DFT results

With r2SCAN meta-GGA, we obtain for Nb5Ir4Ga [P4/mmm] a mean Nb Bader volume of 13.3 Å3, a mean Ir Bader volume of 19.0 Å3 and a mean Ga Bader volume of 17.3 Å3.

Calculations on Y2(CN2)3 [C2/m] with r2SCAN meta-GGA yield a mean Y Bader volume of 13.2 Å3, a mean C Bader volume of 5.8 Å3 and a mean N Bader volume of 16.1 Å3.